DFT results

Rb2VF4 (space group I4/mmm), point defect Ba(Rb), 1 in 8
functional: TM
remark: doubtful
net spin magnetisation per cell: 0.003 μB
highest spin moment of any atom: 2.634 μB

Rb2NaAsF6 (space group Fm-3m), point defect V(Na)^0, 40-atom cell
functional: GGA-PBEsol
net spin magnetisation per cell: 1 μB
highest spin moment of any atom: 0.070 μB

Ga3Al3N5P (space group Pm), point defect V(Ga)^0 (site 2 of 3), 24-atom cell
functional: r²SCAN
net spin magnetisation per cell: 1 μB
highest spin moment of any atom: 0.551 μB

Pb3Hf2TiO9 (space group P3m1), point defect Sb(Hf) (site 1 of 2), 1 in 4
functional: TM
net spin magnetisation per cell: 1.001 μB
highest spin moment of any atom: 0.238 μB

KAgSiF6 (space group P312), point defect O(i)^0, 27-atom cell
functional: r²SCAN
net spin magnetisation per cell: 2 μB
highest spin moment of any atom: 1.051 μB

VSnS4 (space group Imma), neutral V vacancy, 36-atom cell
functional: HISS
net spin magnetisation per cell: 1.001 μB
highest spin moment of any atom: 1.083 μB

BeCu2I4 (space group I-42m), point defect I(i)^0, 35-atom cell
functional: r²SCAN
net spin magnetisation per cell: 1 μB
highest spin moment of any atom: 0.185 μB

ZrTaO4 (space group P-1), point defect Ti(Zr), 1 in 6
functional: HSE
remark: doubtful
net spin magnetisation per cell: 0.068 μB

Sr3NiPtO6 (space group R-3c), point defect F(i)^0, 44-atom cell
functional: GGA-PBEsol
net spin magnetisation per cell: 9 μB
highest spin moment of any atom: 1.575 μB

Mg2SiO4 (space group Cmc21), As substituting for Si, 1 in 6
functional: r²SCAN
net spin magnetisation per cell: 1 μB
highest spin moment of any atom: 0.210 μB

Nb2WCo8Al (space group R3m), Mo substituting for W, 1 in 4
functional: GGA-PBEsol
remark: doubtful
net spin magnetisation per cell: 3.346 μB

RbK2SbBr6 (space group R3), point defect V(Sb)^0, 40-atom cell
functional: AM05
net spin magnetisation per cell: 2.998 μB
highest spin moment of any atom: 0.349 μB

LuScTa2O8 (space group P2), point defect Zr(Ta) (site 2 of 2), 1 in 4
functional: GGA-PBEsol
remark: doubtful: the moment doesn't fit the electron count, so bands are partly filled on this k-mesh
net spin magnetisation per cell: 0.838 μB
highest spin moment of any atom: 0.096 μB

SiGe (space group P6_3mc), point defect Mn(Si) (site 1 of 3), 1 in 18
functional: AM05
remark: doubtful: the moment doesn't fit the electron count, so bands are partly filled on this k-mesh
net spin magnetisation per cell: 3.445 μB
highest spin moment of any atom: 3.352 μB

BeAg2GeSe4 (space group I-4), point defect As(Se), 1 in 16
functional: PBEsol+D3(BJ)
net spin magnetisation per cell: 0.928 μB
highest spin moment of any atom: 0.157 μB

Zn3V2O8 (trizinc divanadate) (space group Cmce), point defect Te(V), 1 in 4
functional: optB86b-vdW
net spin magnetisation per cell: 1 μB
highest spin moment of any atom: 0.259 μB